Simulation summary

N-for-O substitution with extra F near the interface of a-SiO₂ capping a-InGaZnO₄ (model 2), 3.5 Å from interface 1 on the amorphous InGaZnO₄ side by HISS (remark: one site in one model; includes a wider rearrangement of the stack; an unsure charge correction; the same calculation in HSE06 missed its lab check) -> (+4/+3) charge transition level above the a-InGaZnO₄ VBM 1.97 eV
V_O defect in the interface region of a-Al₂O₃ on a-InGaZnO₄, site with 1 Ga, 2 In and 1 Zn neighbors in amorphous InGaZnO₄, 2.5 Å away from interface 2 by HISS (remark: one site in one model; the glass itself may hold the carrier; a nearby site is lower; a lower state of another sort isn't counted; not converged with the cell's size; a lower structure may be missing; the same calculation in HSE06 missed its lab check) -> (+2/0) charge transition level above the a-InGaZnO₄ VBM 2.80 eV